Simulation summary

Formula, Symmetry, Case, Functional, Remark, ΔH_f [eV atom⁻¹]
MgZn2-type Ru2Y, -, -, MS1, doubtful: it includes the strain energy of another functional's geometry, -0.30
Sn2MnO2Cl2, C2/m, "freestanding sheet, 1-layer slab", DFT (LDA), not the ground state; doubtful: it includes the strain energy of another functional's geometry, -1.32
NiCo2Fe2, I4mm, -, PET-OMat-S (machine-learned potential), -, 0.02
SrZnGa, Imm2, -, PET-MAD-S 1.6 (machine-learned potential), -, -0.44